Simulation summary

crystal  case  method  remark  result
α-cristobalite SiO2(101) with 2.4 OSiMe3 and 2.4 OH per nm²  C atom (in C4F6; bonded to F and 2 C, and to Si of the surface) of reacted hexafluorobutadiene (turned into C5H3F6 (with CH3 from the slab, on Si)), coverage 0.61 per nm²  r2SCAN ΔSCF on r2SCAN+rVV10 geometries  not checked against measurements; one of several forms of this termination; other products may be lower  core-level C 1s binding-energy shift (relative to C bonded to 2 C and F in gaseous C4F6) -2.14 eV; initial-state part of the C 1s shift (relative to C bonded to 2 C and F in gaseous C4F6) -0.92 eV; final-state (screening) part of the C 1s shift (relative to C bonded to 2 C and F in gaseous C4F6) -1.22 eV
pristine (001) facet of m-HfO₂  C atom (bonded to 3 H and O) of intact adsorbed MeOH, adsorbate coverage of 0.95 per nm²  r2SCAN ΔSCF on r2SCAN+rVV10 geometries  not checked against measurements; the surface is metastable, as it has a lower form; at best metastable, as a reacted form is lower  core-level C 1s binding-energy shift (relative to C bonded to 3 H and O in gaseous MeOH) 0.02 eV; initial-state part of the C 1s shift (relative to C bonded to 3 H and O in gaseous MeOH) 1.48 eV; final-state (screening) part of the C 1s shift (relative to C bonded to 3 H and O in gaseous MeOH) -1.46 eV
hydroxylated α-Al₂O₃(0001) termination with 15.3 μ-OH/nm²  C atom (in C6H16HfN2; bonded to 2 H, N and C; C-N 1.45 Å, C-C 1.53 Å) of the adsorbed product of the step O-H* + O-Hf(NEtMe)3* → (O)2Hf(NEtMe)2* + HNEtMe (earlier: Hf(NEtMe)4 binds at O-H and loses NEtMe as HNEtMe), adsorbate coverage of 0.73 per nm²  PBEsol ΔSCF on r2SCAN+rVV10 geometries  not checked against measurements; the product may have lower forms  core-level C 1s binding-energy shift (relative to C bonded to 2 H, N and C in gaseous Hf(NEtMe)4) -0.86 eV
Si(100)-(2×1):H with H–Si–Si–H dimers  C atom (in C2HF3O2; bonded to 2 O and C, and to Si of the surface) of reacted CF3COOH (inserted into a surface Si-Si bond), adsorbate coverage of 0.85 per nm²  PBEsol ΔSCF on r2SCAN+rVV10 geometries  not checked against measurements; other products may be lower  core-level C 1s binding-energy shift (relative to C bonded to 2 O and C in gaseous CF3COOH) -3.76 eV